Computed values

Mo(110)-(2×1) with 0.5 ML of O in threefold hollow sites, surface O atom (bonded to 3 Mo, and to Ta of the adsorbate; 0.3 Å above the adsorbate-free surface's top heavy atom) beside intact adsorbed TaCl5, θ = 0.89 nm⁻²
functional: r²SCAN on r²SCAN+rVV10 geometries
remark: at best metastable, as a reacted form is lower
initial-state Bader charge of O (no core hole): -1.21 e
q_Bader(O) with the core hole (hole charge included): -0.80 e

zinc-blende ZnS(110), with one H2S for each top Zn, a third of them split into SH and H, band of the rock of SH2 bonded to Zn (mixed with the bend of SH bonded to Zn; the lower in wavenumber of 2 such; 3 modes per cell), 1.2 nm² cell
functional: rev-vdW-DF2
ω_harm (intensity-weighted mean): 592 cm-1